[transition-state theory on r²SCAN+rVV10] bare W(110), reaction iPrOH → C3H7O* + H* (by C-H scission; iPrOH = isopropanol), 1.13 nm² cell, gas at 10 Pa (remark: this method missed its lab check on sticking probabilities; a lower path may exist; with estimated vibrations): lg(A/s⁻¹) for the forward reaction of the adsorbed reactant, T = 250 °C = 12.4, log10 k_fwd (k_fwd in s⁻¹, adsorbed reactant) at 250 °C = 7.7
[transition-state theory on r²SCAN+rVV10] amorphous HfO2 with 6.7 OH per nm², reaction O-H* + Hf(NMe2)4 → O-Hf(NMe2)3* + HNMe2 (Hf(NMe2)4 = tetrakis(dimethylamido)hafnium) at a full inhibitor layer of benzenethiol (bound by PhSH + OH* → C6H5S* + H2O; 4.2 per nm²), 1.19 nm² cell, gas at 10 Pa (remark: not checked against measurements; from a constrained structure, not a true saddle; one patch of a glass that a learned potential made; with estimated vibrations): lg(A/s⁻¹) for the forward reaction of the adsorbed reactant, T = 250 °C = 9.9, log10 k_fwd (k_fwd in s⁻¹, adsorbed reactant) at 250 °C = -19.1
[transition-state theory on r²SCAN+rVV10] Ru (0001), bare, reaction HfCp(OMe)3 → Hf(C5H5)(OMe)2* + OMe* (HfCp(OMe)3 = (cyclopentadienyl)trimethoxohafnium) at a full inhibitor layer of butanethiol (bound by BuSH → C4H9S* + ½ H2; 5.7 per nm²), 1.57 nm² cell, gas at 10 Pa (remark: not checked against measurements; a structure isn't fully relaxed; from a constrained structure, not a true saddle; with estimated vibrations): lg(A/s⁻¹) for the forward reaction of the adsorbed reactant, T = 250 °C = 9.1, log10 k_fwd (k_fwd in s⁻¹, adsorbed reactant) at 250 °C = -56.7
[transition-state theory on r²SCAN+rVV10] dehydrated a-SiO2 (1.4 free OH nm⁻², strained and exposed Si), reaction SiCl4 → SiCl3* + Cl*, 1.45 nm² cell, gas at 10 Pa (remark: this method missed its lab check on sticking probabilities; one patch of a glass that a learned potential made; the slab has a lower form; with estimated vibrations): lg(A/s⁻¹) for the forward reaction of the adsorbed reactant, T = 250 °C = 11.7, log10 k_fwd (k_fwd in s⁻¹, adsorbed reactant) at 250 °C = 2.3
[transition-state theory on r²SCAN+rVV10] amorphous Si3N4 with 4.3 NH2 and 4.3 NH per nm², reaction [C2H3O2]* + Hf(NO3)4 → NO3* + [C2H3O2]Hf(NO3)3 at a full inhibitor layer of acetic acid (bound by AcOH + NH2* → C2H3O2* + NH3; 4.3 per nm²), 1.16 nm² cell, gas at 10 Pa (remark: not checked against measurements; from a constrained structure, not a true saddle; its edge-sharing tetrahedra may be unusually reactive; one patch of a glass that a learned potential made; the slab has a lower form; with estimated vibrations): lg(A/s⁻¹) for the forward reaction of the adsorbed reactant, T = 250 °C = 13.1, log10 k_fwd (k_fwd in s⁻¹, adsorbed reactant) at 250 °C = -13.5
[transition-state theory on r²SCAN+rVV10] bare Cu(111), reaction [C4H4N]* + HfCp(NMe2)3 → NMe2* + [C4H4N]Hf(C5H5)(NMe2)2* (HfCp(NMe2)3 = (cyclopentadienyl)tris(dimethylamido)hafnium) at a full inhibitor layer of pyrrole (bound by pyrrole → C4H4N* + ½ H2; 4.0 per nm²), 1.48 nm² cell, gas at 10 Pa (remark: not checked against measurements; from a constrained structure, not a true saddle; with estimated vibrations): lg(A/s⁻¹) for the forward reaction of the adsorbed reactant, T = 250 °C = 12.7, log10 k_fwd (k_fwd in s⁻¹, adsorbed reactant) at 250 °C = -4.4
[transition-state theory on r²SCAN+rVV10] amorphous Al2O3 with 7.2 OH per nm², carrying the product of Mo(cht)(CO)3 → Mo(cht)(CO)2* + CO, reaction Mo(cht)(CO)2* + H2 → Mo(cht)(CO)(H2)* + CO, 1.11 nm² cell, gas at 10 Pa (remark: not checked against measurements; one patch of a glass that a learned potential made; the ligand could probably leave far faster unaided; the slab has a lower form): lg(A/s⁻¹) for the forward reaction of the adsorbed reactant, T = 250 °C = 13.7, log10 k_fwd (k_fwd in s⁻¹, adsorbed reactant) at 250 °C = -4.5